First-principles data

wurtzite ZnO (space group P63mc), Al on Zn's site next to a vacancy of Zn, charge 0, spin 1/2, about C1 symmetry, nucleus: Zn with 4 O at 1.97 to 1.98 Å, 4.81 Å from the atom with the most spin | r2SCAN on HSE06 geometries (remark: the isotropic part lacks core polarization) | a_iso(⁶⁷Zn) -3.80 MHz | ⁶⁷Zn dipolar hyperfine coupling T (A∥ = a_iso + 2T) 0.58 MHz
ZnGaInO4 (space group P2/m), nitrogen-lithium pair (NO–LiZn), Ga and Zn ordered in rows, charge +3, spin 1/2, on the O site with 2 Ga and 2 Zn at a mean 1.99 Å, about C1 symmetry, nucleus: Zn with 4 O at 1.93 to 2.16 Å, 3.01 Å from the atom with the most spin | DD-PBE0 on HSE06 geometries (remark: the isotropic part lacks core polarization) | a_iso(⁶⁷Zn) -1.18 MHz | ⁶⁷Zn dipolar hyperfine coupling T (A∥ = a_iso + 2T) 0.28 MHz